Calculated properties

| compound | symmetry | theory | remark | highest zone-center phonon frequency [cm-1] |
|---|---|---|---|---|
| NaC2O2 | P2_1/c | DFT-r2SCAN | without LO-TO splitting | 1827 |
| MnSrBaO4 | I4mm | r²SCAN+U | without LO-TO splitting | 520 |
| Sn(AsO4)F | Pnma | DFT-r2SCAN | without LO-TO splitting | 974 |
| Ag2CaBa2S4 | C2/m | r²SCAN+rVV10 | without LO-TO splitting | 275 |
| PuYRb2O6 | Fm-3m | DFT-r2SCAN | without LO-TO splitting | 752 |
| SrBaGe | Pnma | DFT-r2SCAN | without LO-TO splitting | 141 |
| BaV2P4O14 | C2/c | r²SCAN+U | without LO-TO splitting | 1243 |
| Ga2FeF9 | P-3m1 | r²SCAN+U | without LO-TO splitting | 699 |
| half-Heusler BiNiTm | - | DFT-r2SCAN | without LO-TO splitting | 172 |
| Na2OsO4 | P-62m | DFT-r2SCAN | has imaginary modes; without LO-TO splitting | 846 |
| scheelite-type silver pertechnetate | - | DFT-r2SCAN | without LO-TO splitting | 897 |
| Ta3TiO6 | R-3 | r²SCAN+U | without LO-TO splitting | 730 |
| IrAsSe | Pca2_1 | DFT-r2SCAN | without LO-TO splitting | 285 |
| TiSrSi3O9 | P-6c2 | DFT-r2SCAN | without LO-TO splitting | 1130 |
| SrCaC2O6 | Pmc2_1 | DFT-r2SCAN | without LO-TO splitting | 1552 |
| TiSnB2O6 | R-3 | DFT-r2SCAN | has imaginary modes; without LO-TO splitting | 1222 |
| Zr2CoNaF11 | C2/m | r²SCAN+U | has imaginary modes; without LO-TO splitting | 629 |
| La4As2O4S5 | P1 | DFT-r2SCAN | without LO-TO splitting | 471 |
| WCu2O4 | P-1 | DFT-r2SCAN | without LO-TO splitting | 928 |
| Ca3MgO4 | P4/mmm | DFT-r2SCAN | has imaginary modes; without LO-TO splitting | 611 |
| beta′-Mg9Si5 | - | DFT-r2SCAN | without LO-TO splitting | 348 |
| Pt3Zr5 | P6_3/mcm | DFT-r2SCAN | without LO-TO splitting | 264 |
| SnCdAsP | Cc | r²SCAN+rVV10 | without LO-TO splitting | 335 |
| GaAgTeS | I2_12_12_1 | r²SCAN+rVV10 | has imaginary modes; without LO-TO splitting | 330 |
| Zn4P6N12Te | I-43m | DFT-r2SCAN | without LO-TO splitting | 1144 |
| ZnMgSeS | P3m1 | DFT-r2SCAN | without LO-TO splitting | 346 |
| InBF4 | Pmn21 | DFT-r2SCAN | has imaginary modes; without LO-TO splitting | 1061 |
| V3WP6O24 | P1 | r²SCAN+U | without LO-TO splitting | 1255 |
| copper(II) tantalate | P-1 | DFT-r2SCAN | without LO-TO splitting | 875 |
| TlK2Br3 | Immm | r²SCAN+rVV10 | without LO-TO splitting | 131 |
| Mg2NiNb2O8 | C2/c | r²SCAN+U | without LO-TO splitting | 860 |
| AlGa2Te3 | C2/m | r²SCAN+rVV10 | without LO-TO splitting | 379 |